CH2CH2OH adsorbed on ethylbenzene-precovered Mo(110) (1.7 PhEt/nm²), 1.75 nm² cell, PhEt: ethylbenzene by r2SCAN+rVV10//rev-vdW-DF2 (remark: the same calculation in rev-vdW-DF2 missed its lab check on clean surfaces; the search may have missed a lower arrangement of the layer) -> formation energy (gas-phase references: CH4, H2O, H2) 1.24 eV
bare Ru(0001), band of the antisymmetric Si-C stretch of CH3 bonded to Ru and Si (one mode per cell) at the reacting site after the step SiHMe3 → SiMe3* + H*, 1.0 nm² cell by DFT-PBEsol (remark: not checked against measurements; the product may have lower forms) -> IR intensity per cell with the field normal to the surface 0.0 km/mol
α-cristobalite SiO2(101) surface with 4.9 single silanol groups per nm², band of the Si-O stretch of O bonded to Hf and Si (one mode per cell) at the reacting site before the step O-Hf(C5H5)(OH)2* + H2O → O-Hf(OH)3* + CpH (earlier: HfCp(NMe2)3 binds at O-H and loses NMe2 as HNMe2, then H2O replaces the grafted group's NMe2 with OH, releasing HNMe2 (twice)), 1.6 nm² cell by rev-vdW-DF2 (remark: such values missed their lab check in r2SCAN+rVV10) -> vibrational frequency in the harmonic approximation 1029 cm⁻¹
bare InP(110) surface, surface P atom (bonded to 3 In, and to Hf of the adsorbate; 0.1 Å below the adsorbate-free surface's top heavy atom) beside intact adsorbed Hf(NMe2)4, coverage 0.68 per nm² by r2SCAN+rVV10 -> shortest P–In bond length 2.52 Å, distance from P to its farthest bonded In neighbor 2.55 Å, P–Hf(ads) bond length 2.84 Å
gaseous CoF2Cl, name: chlorodifluorocobalt by binary-encounter-Bethe (BEB) theory on Hartree-Fock orbitals with an ωB97M-V threshold (remark: not checked against measurements) -> Maxwellian EII rate coefficient at kT_e = 2 eV 3.8e-17 m³/s
monoclinic zirconium dioxide, Sn atom occupying a Zr lattice site (SnZr), net spin 1 μB at charge -1 and 0 μB at charge -2 by DFT-r2SCAN (remark: one charge is never the lowest (negative U)) -> mass-weighted structural difference ΔQ = (Σ mi ΔR_i²)^½ between charge states -1 and -2 2.04 amu^½ Å, largest atomic displacement between the -1 and -2 charge states 0.19 Å
4H-silicon carbide, C–C complex (C_{Si}–C_{i}), 4H polytype, charge +1, spin 1/2, on the quasi-cubic site of Si, about Cs symmetry, nucleus: Si with 4 C at 1.86 to 1.89 Å, 2.6 Å from the atom with the most spin, mean of 2 alike by DD-PBE0 on HSE06 geometries -> atomic spin population (Voronoi partitioning) 0.028 electrons
zinc-blende GaAs in F-43m, Au on Ga's site, neutral, 2 unpaired electrons, 1e20 defects/cm³, 300 K, relaxation-time approximation by PBEsol (partly with r2SCAN force constants) + T-matrix and Boltzmann transport (remark: the same calculation in r2SCAN missed its lab check; leaves out scattering by the defect's spin or reorientation; rough, as its electronic state depends on the k-points) -> frequency below which phonons carry 50% of the heat 1.9 THz, phonon mean free path at 50% cumulative thermal conductivity 78 nm
hydroxylated (001) face of monoclinic-phase HfO2 bearing 7.6 bridging OH groups per square nanometer, Cl atom (bonded to Al; accepting an H bond from O; one of 2 alike) of intact adsorbed AlCl3, coverage 0.95 per nm² by r2SCAN on r2SCAN+rVV10 geometries (remark: at best metastable, as a reacted form is lower) -> ground-state Bader charge of Cl -0.80 e, Cl Bader charge (core-hole state, incl. hole charge) 0.02 e, adsorbate's uptake of Bader electrons in response to core ionisation (overstates the charge transfer) 0.12
oxygen vacancy with an added nitrogen atom near the interface of amorphous HfO2 deposited on monolayer WS2, 1.1 Å into the amorphous HfO2 from interface 1 by HSE06+D3(BJ) (remark: one site in one model; the defect moves or rebonds away from this site; this method missed its lab check) -> trap energy above the valence band of 1L WS2, +3/+1 transition 0.30 eV
trisilylamine adsorbed on bare Ti(0001), coverage 0.84 per nm², reacted: split into Si3NH3 (on Ti) and 6 × H (on Ti), 6 Si-H bonds opened by rev-vdW-DF2 (remark: the program warned about an electronic state) -> shortest interfacial Si-Ti bond, adsorbate Si to substrate Ti 2.47 Å
Mg-for-Al substitution at the Σ5 (310)[001] STGB of θ-CuAl2, one solute atom per 0.91 nm² by DFT-r2SCAN (remark: not checked against measurements) -> Rice-Wang ΔW_sep per solute, no solute migration to a better surface site after cleavage (< 0 embrittling) 0.14 eV, work of separation with solute minus that without, per area (solute not moved to another surface site after cleavage) 0.02 J/m², solute segregation energy to the free surface of CuAl2, substitutional bulk reference, no migration to another surface site after cleavage (negative favours segregation) -0.27 eV
amorphous indium gallium zinc oxide with an atomic ratio of In:Ga:Zn = 3:1:2, Zn atom (bonded to 6 O; 3.48 Å from the defect) at an O vacancy holding one H (charge -1; as H on metal; the missing O was bonded to 1 In and 2 Zn; nearest metals Zn at 1.8 Å, In at 1.9 Å, Zn at 1.9 Å, In at 3.1 Å and Ga at 3.5 Å) by DFT-r2SCAN (remark: not checked against measurements; a learned potential made the glass; it may ionize in a larger cell; metals trap two of the electrons, and in HSE06 such forms are almost never as stable as charge +1; without the cell's charged background, about 0.2 eV higher per unit of positive charge; with the core hole its sign may differ) -> initial-state Zn 1s core-level shift (CLS) from the mean Zn binding energy in the defect-free film -0.38 eV, initial-state ΔBE(Zn 1s) vs. the same atom without the defect -0.05 eV
bilayer of MoSiGeN4 (N-Si-N-Mo-N-Ge-N from the bottom) on WSi2N4 in AbBcBbA CaAbAaC stacking, sites lettered from the bottom, anions in capitals, strained to a common lattice by rev-vdW-DF2 with spin-orbit coupling (remark: not checked against measurements) -> absolute Γ-point VBM position (referenced to the vacuum above) -5.987 eV, contribution of layer 1 from the bottom to the valence band maximum 72 %, contribution of layer 2 from the bottom to the valence band maximum 28 %, vacuum-aligned CBM at K (top-side vacuum reference) -4.525 eV, CBM weight on layer 1 from the bottom 0.00 %, CBM weight on layer 2 from the bottom 100 %
amorphous-phase Ga2O3, Ga atom (bonded to 4 O; 3.34 Å from the defect) at interstitial H (charge +1; as a hydroxyl; nearest metals Ga at 2.4 Å, Ga at 2.4 Å, Ga at 2.8 Å, Ga at 3.0 Å and Ga at 3.3 Å) by DFT-r2SCAN (remark: not checked against measurements; a learned potential made the glass; without the cell's charged background, about 0.2 eV higher per unit of positive charge; with the core hole its sign may differ) -> initial-state Ga 1s core-level shift (CLS) from the mean Ga binding energy in the defect-free film 0.23 eV, initial-state ΔBE(Ga 1s) vs. the same atom without the defect 0.10 eV
N on Si's site with added H near the interface of SiO2 on Si0.75Ge0.25(001) strained to Si, 2.4 Å into the Si0.75Ge0.25 from interface 1 by HISS (remark: one site in one model; one charge is only metastable; includes a wider rearrangement of the stack; the same calculation in HSE06 missed its lab check) -> ε(-1/-2) − E_VBM, Si0.75Ge0.25 1.57 eV